{"compound": "La3In4Al2", "space_group": "C2/m", "method": "r²SCAN", "elastic constant (C44) [GPa]": 50.9, "elastic constant (C55) [GPa]": 20.3, "elastic constant (C66) [GPa]": 52.8, "elastic constant (C15) [GPa]": -13.8, "elastic constant (C25) [GPa]": 9.1, "elastic constant (C35) [GPa]": -23.0}